KTlTe (Pnma)
functional: r²SCAN+rVV10
electrons per atom (filled shells, K 3p): 6.0
band centre from the valence band top (filled shells, K 3p): -14.98 eV
electrons per atom (filled shells, Tl 6s): 1.9
band centre from the valence band top (filled shells, Tl 6s): -5.52 eV
electrons per atom (filled shells, Tl 6p): 1.3
electrons per atom (filled shells, Te 5s): 1.8

monoclinic Ag₃Cl₂F₆Os (#12)
functional: r²SCAN
electrons per atom (filled shells, F 2p): 5.5
band centre from the valence band top (filled shells, F 2p): -5.15 eV

orthorhombic AgCaTe₃Y (#63)
functional: r²SCAN+rVV10
electrons per atom (filled shells, Ag 4d): 9.9
band centre from the valence band top (filled shells, Ag 4d): -4.62 eV
electrons per atom (filled shells, Y 4d): 1.9
electrons per atom (filled shells, Te 5s): 1.8
band centre from the valence band top (filled shells, Te 5s): -11.06 eV
electrons per atom (filled shells, Te 5p): 4.9

Hg2Mn2SF6 (Fd-3m)
functional: r²SCAN+U
electrons per atom (filled shells, F 2p): 5.8
band centre from the valence band top (filled shells, F 2p): -4.57 eV

monoclinic SbSeTe₂Y₄ (#10)
functional: r²SCAN+rVV10
electrons per atom (filled shells, Y 4d): 2.2
band centre from the Fermi level (filled shells, Y 4d): -3.39 eV
electrons per atom (filled shells, Sb 5s): 1.5
band centre from the Fermi level (filled shells, Sb 5s): -10.20 eV
electrons per atom (filled shells, Sb 5p): 3.9
band centre from the Fermi level (filled shells, Sb 5p): -3.23 eV

monoclinic CdIn₂NaO₁₂P₃ (#15)
functional: r²SCAN
electrons per atom (filled shells, P 3p): 1.0
band centre from the valence band top (filled shells, P 3p): -4.85 eV
electrons per atom (filled shells, O 2p): 5.0
band centre from the valence band top (filled shells, O 2p): -2.61 eV

orthorhombic CoGa₆Rh₅ (#71)
functional: r²SCAN
electrons per atom (filled shells, Co 3d): 7.9
band centre from the Fermi level (filled shells, Co 3d): -2.26 eV
electrons per atom (filled shells, Rh 4d): 8.4
band centre from the Fermi level (filled shells, Rh 4d): -3.20 eV
electrons per atom (filled shells, Ga 4s): 1.0
band centre from the Fermi level (filled shells, Ga 4s): -8.20 eV

rhombohedral Ba₃NaO₆Sb (#167)
functional: r²SCAN
electrons per atom (filled shells, Ba 5p): 5.9
band centre from the valence band top (filled shells, Ba 5p): -10.59 eV
electrons per atom (filled shells, Sb 5s): 0.7
band centre from the valence band top (filled shells, Sb 5s): -6.78 eV
electrons per atom (filled shells, Sb 5p): 1.1
band centre from the valence band top (filled shells, Sb 5p): -3.49 eV